When ThRhGe (Pnma) is calculated with DFT (r2SCAN), the net magnetic moment μ is 0.00 μB/atom. When Cs2LiCoH6 (P-3m1) is calculated with hybrid DFT (HSE06), the calculated bandgap energy is 4.43 eV. We ran learned potential, on a structure that it relaxed and DFT didn't on a (11-20)-oriented surface of GdNi3 (R-3m) and found that its MLIP adsorption energy E_ads of H at the MLIP-relaxed geometry is -0.91 eV, its MLIP adsorption energy E_ads of N at the MLIP-relaxed geometry is -0.84 eV and its adsorption energy of H relative to that of N from a machine-learned potential (structures relaxed with the same potential) is -0.08 eV. Experimentally, PbI2 (P-3m1) has a density of 6.16 g/cm³ (specific gravity). We ran rev-vdW-DF2 on 2H-lead diiodide and found that its density is 6.01 g/cm3 and its E_compound − E_competing phases is -634 meV/atom. When the dimerized Si surface functionalized as HO–Si–Si–NH2 is calculated with VASP (PBE, initial state), the 2p core-level shift (CLS) of the right-hand silicon atom is 0.27 eV. We ran DFT (r2SCAN) on LaPb2 (I41/amd) and found that its mean atomic volume is 31.1 Å³ per atom. When Al3O10ScSr4 (Pnc2) is calculated with NEVPT2, the ⁴A2→⁴T2 transition energy of Cr³⁺ is 1.90 eV and the Cr³⁺ ⁴T1(F) band energy is 2.90 eV. We ran DFT (r2SCAN) on Cs3GdO5Rb4 (P1) (remark: the magnetic order is undecided) and found that its highest magnetic moment on any atom is 6.81 Bohr magnetons, its saturation magnetisation μ_0M_s is 0.24 T and its energy of the lowest non-ferromagnetic order relative to the ferromagnetic state is 0.0 meV per magnetic atom.